Computed values

NbOCl3 (P42/mnm) by r2SCAN+rVV10 => occupation n_4d per Nb atom 2.8, occupied Nb 4d band centre relative to the VBM -2.96 eV, occupation n_2p per O atom 4.7, occupied O 2p band centre relative to the VBM -2.40 eV, occupation n_3p per Cl atom 5.3, occupied Cl 3p band centre relative to the VBM -1.45 eV
NaV3(PO4)3 (Ima2) by r2SCAN+U => occupation n_3d per V atom 3.2, occupied V 3d band centre relative to the VBM -2.56 eV, occupation n_3p per P atom 1.0, occupied P 3p band centre relative to the VBM -7.96 eV, occupation n_2p per O atom 5.0, occupied O 2p band centre relative to the VBM -5.74 eV
tetragonal intermetallic Y$_2$CoPt$_4$Ga$_3$ (P$\bar{4}$m2) by r2SCAN => occupation n_4d per Y atom 1.9, occupied Y 4d band centre relative to E$_F$ -2.83 eV, occupation n_3d per Co atom 7.6, occupied Co 3d band centre relative to E$_F$ -2.69 eV, occupation n_5d per Pt atom 9.0, occupied Pt 5d band centre relative to E$_F$ -3.88 eV
LuMgAu2 (Fm-3m) by r2SCAN => occupation n_5d per Lu atom 2.6, occupied Lu 5d band centre relative to E$_F$ -2.96 eV, occupation n_4f per Lu atom 14, occupied Lu 4f band centre relative to E$_F$ -5.18 eV, occupation n_5d per Au atom 9.6, occupied Au 5d band centre relative to E$_F$ -5.06 eV
Sc4HfAl2 (R-3m) by r2SCAN => occupation n_3d per Sc atom 1.9, occupied Sc 3d band centre relative to E$_F$ -1.21 eV, occupation n_5d per Hf atom 3.1, occupied Hf 5d band centre relative to E$_F$ -1.45 eV, occupation n_3p per Al atom 2.7, occupied Al 3p band centre relative to E$_F$ -2.06 eV
hexagonal La$_2$AgAuSi$_2$ (lanthanum silver gold silicide) (P$\bar{6}$m2) by r2SCAN => occupation n_5d per Au atom 9.5, occupied Au 5d band centre relative to E$_F$ -5.44 eV, occupation n_3p per Si atom 3.3, occupied Si 3p band centre relative to E$_F$ -2.28 eV
orthorhombic intermetallic LaPtGa$_4$ (Cmcm) by r2SCAN => occupation n_4s per Ga atom 1.1, occupied Ga 4s band centre relative to E$_F$ -6.34 eV, occupation n_4p per Ga atom 1.9, occupied Ga 4p band centre relative to E$_F$ -3.42 eV
tetragonal Ba$_2$ZnO$_2$F$_2$ (I4/mmm) by r2SCAN => occupation n_2p per F atom 5.7, occupied F 2p band centre relative to the VBM -5.64 eV